The etch step (*O)3Si(OH) + HF(g) → (*O)3SiF + H2O(g) (HF replacing OH) on amorphous SiO2 surface with 1.4 free OH/nm² (at the Si that starts bonded to O at 1.62, O at 1.63, O at 1.65 and O at 1.66 Å, whose 1.62 Å bond breaks, 1.45 nm² cell) was studied in transition-state theory on rev-vdW-DF2//r²SCAN+rVV10 (remark: r2SCAN+rVV10 missed its lab check on barriers; one patch of a glass that a learned potential made; one site of one small amorphous model; the surface is metastable, as it has a lower form), where its common logarithm of the rate in s⁻¹ per empty site for crossing the barrier from the gas at 1 Torr and 25 °C equals -6.2, its common logarithm of the rate in s⁻¹ per empty site for crossing the barrier from the gas at 1 Torr and 250 °C equals -2.6, its common logarithm of the rate in s⁻¹ per empty site for crossing the barrier from the gas at 1 Torr and 600 °C equals -0.6, its base-10 logarithm of the first-order rate constant in s⁻¹ for reaction of the adsorbed reactant at 25 °C equals -3.2, its base-10 logarithm of the first-order rate constant in s⁻¹ for reaction of the adsorbed reactant at 250 °C equals 3.1 and its base-10 logarithm of the first-order rate constant in s⁻¹ for reaction of the adsorbed reactant at 600 °C equals 6.5.
an isolated Na⁰–Bi⁰ atom pair (lowest electronic state found, relative to the separate atoms) was studied in scalar-relativistic LDA (remark: not checked against measurements; lacks spin-orbit coupling, which matters here), where its pair potential V(r) at r = 1.5 Å equals 15.41 eV, its pair potential V(r) at r = 1.6 Å equals 10.70 eV, its pair potential V(r) at r = 1.8 Å equals 5.008 eV, its pair potential V(r) at r = 2 Å equals 1.989 eV, its pair potential V(r) at r = 2.2 Å equals 0.124 eV and its pair potential V(r) at r = 2.4 Å equals -0.873 eV.
Within r²SCAN ΔSCF, the C(Si)-H(i) associate in 4H-silicon carbide (4H polytype, charge -1, on the Si site with 4 C at 1.88 to 1.89 Å, atom: Si with 4 C at 1.78 to 1.92 Å, 2.6 Å from the defect) (remark: such values missed their lab check; the frozen core may make Si's shifts 10 to 20% too large) is found to have a silicon 2p core-electron binding energy minus its value at the same site in the defect-free lattice of -0.96 eV, a Si 2p core-level binding energy shift relative to the average over Si sites in the perfect crystal of -0.95 eV, an initial-state contribution to the Si 2p core-level shift relative to the same site in the perfect crystal of -0.94 eV and a final-state relaxation contribution to the Si 2p BE shift from the perfect-lattice value at the same site of -0.02 eV.
Within ωB97X-D3(BJ), gaseous SiF3(NiPr2) (name: (diisopropylamino)trifluorosilane) is found to have a ZPE correction of 5.635 eV.
Interstitial Na in C (Fd-3m) (charge +1, no free-carrier scattering, 1e20 defects/cm³) was studied in PBEsol (partly with r²SCAN force constants) + T-matrix and Boltzmann transport (remark: the same calculation in r2SCAN missed its lab check on dopants that give free carriers; from a small supercell, whose images affect the defect strongly), where its average phonon-defect scattering rate at 4 THz equals 1.3 ns⁻¹, its average phonon-defect scattering rate at 6 THz equals 9.1 ns⁻¹, its average phonon-defect scattering rate at 8 THz equals 52 ns⁻¹, its average phonon-defect scattering rate at 12 THz equals 360 ns⁻¹, its average phonon-defect scattering rate at 16 THz equals 160 ns⁻¹ and its average phonon-defect scattering rate at 24 THz equals 260 ns⁻¹.
Within r²SCAN+rVV10//rev-vdW-DF2, the ring-opening step cyclo[CCCHCHCH]* → CHCHCHCC* on the Al-terminated Al3Ta(110) surface (remark: the same calculation in rev-vdW-DF2 missed its lab check) is found to have an activation barrier relative to the adsorbed reactant of 1.57 eV.
Within LAK on r²SCAN geometries, a Zn atom (bonded to 4 O; 2.44 Å from the defect) at interstitial H (charge -1; as a hydroxyl; nearest metals Zn at 2.3 Å, In at 2.4 Å, Zn at 2.4 Å, Zn at 2.5 Å and Zn at 2.8 Å) in amorphous form of InGaZnO4 (remark: such values missed their lab check; a learned potential made the glass; it may ionize in a larger cell; metals trap two of the electrons, and in HSE06 such forms are almost never as stable as charge +1; includes a lasting rearrangement of the glass) is found to have a ⁶⁷Zn quadrupolar coupling constant C_Q of 23.6 MHz.
Within ωB97M-V/C-PCM//B3LYP-D4 with no outer waters, the aqueous equilibrium [Co(H2O)6]³⁺ + C3H2O4²⁻ ⇌ [Co(C3H2O4)(H2O)4]⁺ + 2 H2O (ligand, in any protonation state: malonate) (remark: the same calculation in ωB97M-V/SMD missed its lab check) is found to have a log stability constant (log₁₀ K) at 25 °C of 47.1.